{"formula": "Ir(111)-(2×2) with 0.25 ML of O in fcc sites", "case": "O atom (in O2; bonded to O, and to 2 Ir of the surface) of reacted O3 (split into O2 (on Ir) and O (on Ir)), coverage 0.98 per nm²", "xc": "PBEsol ΔSCF on r2SCAN+rVV10 geometries", "remark": "not checked against measurements; other products may be lower", "ΔE_B(O 1s) vs. O bonded to O in O3(g), Φ of the adsorbate-free surface added [eV]": -4.49}
{"formula": "vapor-phase ligand metathesis of InCl3 with Al(C2H5)3 giving In(C2H5)Cl2 and Al(C2H5)2Cl", "xc": "ωB97X-D3(BJ)", "In–Cl interatomic distance for the bond that reacts in the first reactant [Å]": 2.28, "In-Cl Mayer BO (reacting bond, reactant 1)": 1.06, "q(In) (Hirshfeld, reactant 1) [e]": 0.67, "reacting Al-C bond distance in reactant 2 [Å]": 1.96, "Mayer bond order of the reacting Al-C bond in the second reactant": 1.03, "q_Hirshfeld(Al) in reactant 2 [e]": 0.57}
{"formula": "free-standing (110) slab of polar orthorhombic (Pca21) HfO2 with 8 cation layers", "case": "polar axis c, with 1 × (O added as a peroxide) on each face per 36 Å² cell", "xc": "r2SCAN+rVV10", "remark": "not checked against measurements", "ECoN in cation layer 7 (numbered from the side with the higher vacuum level)": 7.0, "ECoN in cation layer 8 (numbered from the side with the higher vacuum level)": 5.8}
{"formula": "InP", "case": "P-site H, charge +2, H relaxed off the site, no free-carrier scattering, 1e20 defects/cm³", "xc": "HSE06 (partly with r2SCAN force constants) + T-matrix and Boltzmann transport", "remark": "the same calculation in r2SCAN missed its lab check on dopants that give free carriers", "lattice thermal conductivity κ_L at 300 K in the mass-only approximation for defect scattering [W/m-K]": 63.6}
{"formula": "CHNCH(ads) → HCN(ads) + CH(ads) on mixed-terminated (Al/Ir) IrAl(110)", "xc": "r2SCAN+rVV10//rev-vdW-DF2", "remark": "the same calculation in rev-vdW-DF2 missed its lab check", "forward barrier E_a,fwd, referenced to the adsorbed reactant [eV]": 1.49}
{"formula": "gas-phase reaction Al(N(CH3)2)2(MeCp) → AlH(N(CH3)2)(MeCp) + CH3NCH2", "xc": "ωB97M-V//PBE0-D3(BJ)", "remark": "not checked against measurements", "ΔH_r(T = 298 K) [kJ mol⁻¹]": 146.3}
{"formula": "Mo substituting for Te beside an empty Te site in the other Te sublayer of an unsupported 2H-MoTe2 monolayer", "xc": "rev-vdW-DF2", "stable charge state at midgap Fermi level [e]": 0.00}
{"formula": "OH-covered bixbyite In2O3(111), bridging OH site density 3.4 per nm²", "case": "reaction OH* + MeSO3H → O3SMe* + H2O (surface group's replacement), 1.78 nm² cell", "xc": "transition-state theory on rev-vdW-DF2//r2SCAN+rVV10", "remark": "not checked against measurements; a barrierless path may exist; a higher saddle may lie on the way; a lower path may exist; the product isn't quite the equation's; the products lie above the transition state; the saddle covers only a later part of the step", "log10(k/s⁻¹) from the start of the reaction path at 100 °C": 11.5, "log10(k/s⁻¹) from the start of the reaction path at 200 °C": 11.8, "log10(k/s⁻¹) from the start of the reaction path at 300 °C": 12.0, "log10(k/s⁻¹) from the start of the reaction path at 400 °C": 12.1}
{"formula": "W(110) (clean surface)", "case": "reaction Hf(NMe2)4 → C8H23HfN4* + H* (by C-H scission; Hf(NMe2)4 = tetrakis(dimethylamido)hafnium) at a full inhibitor layer of (diethylamino)trimethylsilane (bound by SiMe3(NEt2) → SiC7H18N* + ½ H2; 2.0 per nm²), 1.48 nm² cell, gas at 10 Pa", "xc": "transition-state theory on r2SCAN+rVV10", "remark": "not checked against measurements; an unconfirmed saddle; assumes that the H is carried off; the inhibitors move aside, over an unknown barrier; with estimated vibrations", "log10(net TOF / s⁻¹) at 150 °C, without competing reactions": -13.1, "log10(net TOF / s⁻¹) at 250 °C, without competing reactions": -11.9, "log10(net TOF / s⁻¹) at 350 °C, without competing reactions": -11.1}
{"formula": "RuSi", "sg": "Pm-3m, no. 221", "case": "H at a vacancy trap on the Si sublattice, H next to 2 Ru and 2 Si, including the vacancy's formation, H taken from H2 gas, removed Si referred to the pure element", "xc": "PBEsol on rescaled r2SCAN geometries", "remark": "not checked against measurements", "solution energy without ZPE correction [eV]": 1.25, "ΔE_sol (with r2SCAN ZPE correction) [eV]": 1.30}
{"formula": "hydroxylated m-ZrO2(-111) slab carrying 4.5 bridging OH per nm²", "case": "reaction O-H* + Hf(NMe2)4 → O-Hf(NMe2)3* + HNMe2 (Hf(NMe2)4 = tetrakis(dimethylamido)hafnium) at a full inhibitor layer of trimethoxy(propyl)silane (bound by Si(nPr)(OMe)3 + H* → SiC5H13O2* + CH4O; 2.3 per nm²), less one molecule per cell,, 1.33 nm² cell, gas at 10 Pa", "xc": "transition-state theory on r2SCAN+rVV10", "remark": "not checked against measurements; with estimated vibrations", "Arrhenius activation energy referenced to the adsorbed state at 250 °C [eV]": 0.25, "log10 of the prefactor of the reaction from the adsorbed state in s⁻¹ at 250 °C": 13.1, "log10(k/s⁻¹) from the adsorbed state at 250 °C": 10.7, "decadic logarithm of the reverse reaction rate constant, k in s⁻¹, at 250 °C": 6.3, "log10 of the reactive uptake coefficient at 250 °C": 0.0}
{"formula": "Cl on O's site in amorphous InGaZnO4 of low density (5.53 g/cm³)", "case": "at an O site originally bonded to Ga at 1.85 Å, Zn at 1.93 Å, In at 2.14 Å, Fermi level at the conduction band minimum, against ½Cl2 and ½O2", "xc": "HISS", "remark": "a learned potential made the glass; not checked against measurements; one site in one model; the ion has left its site, so it's more like an interstitial near a neutral vacancy; includes a lasting rearrangement of the glass", "E_form, charge state -1 [eV]": 1.67}
{"formula": "Mo", "sg": "Im-3m, no. 229", "case": "in shear on (110) along [1-10], other stresses relaxed", "xc": "r2SCAN", "separation of the neighboring molybdenum atoms pulled apart most when sheared to 0% strain [Å]": 3.151, "separation of the neighboring molybdenum atoms pulled apart most when sheared to 1.4% strain [Å]": 3.174, "separation of the neighboring molybdenum atoms pulled apart most when sheared to 3.5% strain [Å]": 3.208, "separation of the neighboring molybdenum atoms pulled apart most when sheared to 7% strain [Å]": 3.268, "separation of the neighboring molybdenum atoms pulled apart most when sheared to 10.5% strain [Å]": 3.329, "separation of the neighboring molybdenum atoms pulled apart most when sheared to 14% strain [Å]": 3.392}
{"formula": "V_N near the interface of coherently strained Al0.25Ga0.75N on GaN(0001)", "case": "3.6 Å into the GaN from interface 2, the N face, (000-1), of GaN against Al0.25Ga0.75N, at a site bonded to 4 Ga", "xc": "HSE06", "remark": "one site in one model; a metastable level; this method missed its lab check", "vertical transition level relative to the valence band maximum of GaN, q = +2 → +1 [eV]": 1.36, "lattice relaxation energy following the vertical +2 → +1 transition [eV]": 0.95, "vertical transition level relative to the valence band maximum of GaN, q = +1 → +2 [eV]": -0.38, "lattice relaxation energy following the vertical +1 → +2 transition [eV]": 0.79, "1D configuration coordinate offset ΔQ, charge states +2/+1 [amu^½ Å]": 3.7}
{"formula": "porous OSG (SiCOH) network of composition Si27C18O45H54 with three Si atoms for every two methyl groups", "case": "one Ne atom, at one cell's lowest site, centred 2.98 Å from the nearest atom of the undisturbed glass, closest contact Ne to H 2.98 Å", "xc": "r2SCAN on r2SCAN+rVV10 geometries", "remark": "not checked against measurements; the glass is a bond-switching model", "E_sol (vs. free gas, < 0 if bound) [eV]": -0.05}
{"formula": "c-C(CHCH2)CHCHCHCH/Rh(111)", "xc": "rev-vdW-DF2", "shortest C-Rh distance (adsorbate C, surface Rh) [Å]": 2.11, "longest C-C bond length in the adsorbate [Å]": 1.48}
{"formula": "gaseous SiCpF2⁺", "case": "singlet, rearranged, cation of: (cyclopentadienyl)difluorosilicon", "xc": "ωB97X-D3(BJ)", "net Hirshfeld charge on the Si atom [e]": 0.71, "Hirshfeld partial charge on each fluorine atom [e]": -0.12}
{"formula": "fluorine-terminated rutile SnO2(110) at 9.3 F nm⁻²", "case": "top Sn atom (originally bonded to 5 O and 1 F) carrying 1 hfac (the surface has 1 F fewer), 1.29 nm² cell", "xc": "r2SCAN+rVV10", "remark": "sensitive to the slab's thickness", "Bader charge of the Sn atom [e]": 2.64, "combined Bader charge of the ligands [e]": -0.67, "outward shift of the Sn atom [Å]": 0.23, "shortest Sn–surface bond length [Å]": 2.10, "number of surface bonds retained by the Sn atom": 5}
{"formula": "amorphous In-Ga-Zn oxide (In:Ga:Zn = 2:2:1)", "case": "O atom (bonded to 2 In and 1 Ga; 2.55 Å from the defect) at interstitial H (charge -1; as H on metal; nearest metals Ga at 1.8 Å, In at 1.9 Å, Ga at 2.8 Å, In at 3.1 Å and In at 3.3 Å)", "xc": "HSE06 on r2SCAN geometries", "remark": "such values missed their lab check; a learned potential made the glass; usually not the lowest form at this charge", "NQCC C_Q for ¹⁷O [MHz]": 5.50}
{"formula": "CaZn2Ge2", "sg": "I4/mmm", "case": "r2SCAN structure", "xc": "LAK", "ballistic-limit conductance per cross-sectional area, current crossing the (001) plane [×10¹⁵ S/m²]": 0.267, "ballistic-limit conductance per cross-sectional area, current crossing the (100) plane [×10¹⁵ S/m²]": 0.308, "ballistic-limit conductance per cross-sectional area, current crossing the (110) plane [×10¹⁵ S/m²]": 0.312, "ballistic-limit conductance per cross-sectional area, current crossing the (101) plane [×10¹⁵ S/m²]": 0.308, "ballistic-limit conductance per cross-sectional area, current crossing the (111) plane [×10¹⁵ S/m²]": 0.310}
{"formula": "H-covered Si(100)-p(2×1) with all dimers doubly occupied (one H per dimer Si)", "case": "surface Si atom (bonded to H and 3 Si; 1.3 Å below the adsorbate-free surface's top heavy atom) beside reacted NF3 (split into FN (on Si) and 2 × F (on Si)), coverage 0.85 per nm²", "xc": "r2SCAN+rVV10", "remark": "other products may be lower", "length of the Si–H bond [Å]": 1.47, "d_min(Si–Si) [Å]": 2.33, "largest bond length d(Si–Si) [Å]": 2.35}
{"formula": "the reaction SiHBr* → SiBr* + H* on Si-terminated tetragonal MoSi2(112)", "xc": "harmonic transition-state theory on rev-vdW-DF2", "remark": "this method missed its lab check on barriers; the surface itself rearranges; the barrier may be too low, as DFT didn't follow the whole path", "lg(k_rev/s⁻¹) at 300 °C, site-normalised, unit coverages": 6.4}
{"formula": "Si-Cl scission by OH⁻ (aq., SiH2(SiH3)-Cl cluster for post-halogen-etch Si)", "case": "3 further explicit waters, etchant at 1 mol/L, direct path with no adduct", "xc": "ωB97M-V/SMD//B3LYP-D4", "remark": "this method missed its lab check; rough, as its top isn't a saddle", "ΔG‡ component at 25 °C from the electronic energy in vacuum [kJ mol⁻¹]": -57.8, "continuum solvation contribution to the Gibbs energy of activation at 25 °C [kJ mol⁻¹]": 36.8, "ZPE contribution to ΔG‡ at 25 °C [kJ mol⁻¹]": 5.8, "thermal enthalpy contribution to the Gibbs free energy of activation at 25 °C [kJ mol⁻¹]": 3.7, "ΔG‡ − ΔH‡ at 25 °C (entropic term, −TΔS‡) [kJ mol⁻¹]": 40.5}
{"formula": "[LaCl2(H2O)7]⁺(aq)", "case": "capped square antiprismatic, singlet", "xc": "B3LYP-D4/C-PCM with no outer waters", "largest harmonic vibrational wave number ν̃ [cm^-1]": 3830}
{"formula": "GaN", "case": "O–vacancy complex (O_N–Vac_Ga), charge +1, spin 3/2, about Cs symmetry, nucleus: Ga with 4 N at 1.93 to 1.94 Å, 1.94 Å from the atom with the most spin, mean of 2 alike", "xc": "HSE06", "remark": "a state with opposed spins is lower; the ground state is unsure", "⁶⁹Ga quadrupole coupling constant [MHz]": 10.8, "asymmetry parameter η": 0.10, "net spin within the atom's Voronoi cell [electrons]": -0.002, "net s-electron spin within the atom's projector augmented-wave sphere [electrons]": -0.006, "p-projected spin magnetization within the atom's PAW sphere [electrons]": -0.011, "d-orbital spin population in the atom's PAW sphere [electrons]": 0.010}
{"formula": "4H-SiC", "case": "Si-site Cu, 4H polytype, charge -1, spin 1, on the hexagonal site of Si, about C3v symmetry, nucleus: Si with 4 C at 1.82 to 1.90 Å, 3.04 Å from the atom with the most spin, mean of 3 alike", "xc": "r2SCAN on HSE06 geometries", "remark": "not fully relaxed; the isotropic part lacks core polarization", "Si-29 contact hyperfine constant [MHz]": -5.19, "b(²⁹Si) (A∥ = a + 2b) [MHz]": -0.84}
{"formula": "α-quartz SiO2(0001) with 9.7 geminal silanols per nm², then modified (added HCl: 4.2 per nm²)", "case": "recoil ejection of H3O from the surface, kick along the outward normal to the group H3O as a whole, which has no covalent bonds to the surface and whose O is outermost, 1.44 nm² cell at 0 K, one trajectory after a recoil of 7.099 eV", "xc": "r2SCAN molecular dynamics", "normal kinetic energy of H3O at 6.37 fs [eV]": 6.82, "normal kinetic energy of H3O at 12.84 fs [eV]": 6.20, "normal kinetic energy of H3O at 19.56 fs [eV]": 5.50, "normal kinetic energy of H3O at 25.76 fs [eV]": 4.94, "normal kinetic energy of H3O at 33.71 fs [eV]": 4.41, "normal kinetic energy of H3O at 40.41 fs [eV]": 4.05}
{"formula": "gas-phase dissociative electron attachment e⁻ + SeMe2 → SeMe + CH3⁻", "xc": "ωB97M-V//ωB97X-D3(BJ)", "remark": "not checked against measurements", "reaction threshold energy from thermochemistry at 0 K [eV]": 2.54}
{"formula": "the reaction Ta(CH3)3Cl2(g) + 3 Al(CH3)3(g) → Al3Ta(s) + 5 C2H6(g) + 2 CH3Cl(g)", "xc": "rev-vdW-DF2", "remark": "this method missed its lab check, putting depositions too far uphill", "ZPE-uncorrected reaction energy (electronic energies only) [eV]": -2.91, "reaction free energy at 200 °C with each gas at 1 bar [eV]": -2.99, "reaction free energy at 300 °C with each gas at 1 bar [eV]": -3.08, "reaction free energy at 400 °C with each gas at 1 bar [eV]": -3.16}
{"formula": "polar orthorhombic (Pca21) HfO2 with La on 3.12% of the cation sites and Nb on 3.12% of the cation sites", "case": "stress-free, one quasi-random Hf30LaNbO64 cell, single domain, axis 1 the long one and 3 along the polarization as counted from fluorite", "xc": "PBEsol", "remark": "not checked against measurements", "elastic modulus C44 [GPa]": 88, "elastic modulus C55 [GPa]": 87, "elastic modulus C66 [GPa]": 127}
{"formula": "Na/1H-WS2 monolayer with one upper-face S monovacancy (one Na atom, no substrate)", "case": "where it lands from above, in a periodic sheet of 80 atoms", "xc": "HSE06+rVV10 on r2SCAN+rVV10 geometries", "highest occupied eigenvalue aligned to the electrostatic vacuum potential on the atom's side [eV]": -4.77, "absolute LUMO level on the vacuum scale, atom side [eV]": -3.73}
{"formula": "TiSi2", "sg": "Fddd, no. 70", "case": "B in an interstitial position, most stable site, B next to 4 Si and 2 Ti, B taken from α-rhombohedral B", "xc": "r2SCAN", "remark": "not checked against measurements", "solution energy without ZPE correction [eV]": 0.62}